According to PBEsol on r2SCAN geometries, Al on Hf's site (3.3 Å into the monoclinic HfO2(010) from the electrode's outer plane; nearest its centre are Al at 0.0 Å, O at 1.8 Å and O at 1.8 Å) in a stack of monoclinic HfO2(010) between Mo(110) electrodes with 5.6 more O per nm² (remark: atoms' shifts narrowly missed their lab check; one small model of the interface; atoms move off their sites) has a defect-induced ΔEB(Hf 4f) (initial state, one atom 3.6 Å from the defect center, 2nd highest of 3 distinct values there) of 0.06 eV, an initial-state Hf 4f core-level shift (CLS) in binding energy due to the defect for a single atom at 3.6 Å from its centre (highest in value of 3 inequivalent sites there) of 0.15 eV, a Mo 3d ΔBE due to the defect (initial state, single atom, r = 3.6 Å from the defect centre) of -0.05 eV and an O 1s ΔBE due to the defect (initial state, single atom, r = 3.6 Å from the defect centre) of -0.01 eV.